DFT results

| formula | space group | system | method | result |
|---|---|---|---|---|
| Al2 B6 Sc1 | P6/mmm, No. 191 | - | r2SCAN | formation energy -0.34 eV per atom |
| K1 P2 Sb1 Se6 | P2<sub>1</sub>, No. 4 | - | HSE06 | theoretical smallest valence-to-conduction band separation at the same k-point 2.62 eV |
| BaRh2Si9 | C2/c | - | r2SCAN | atomic volume 17.3 Å3/atom |
| LiSc3Rh4 | R-3m | (10-10) surface | r2SCAN | specific surface energy 1.91 J m⁻² |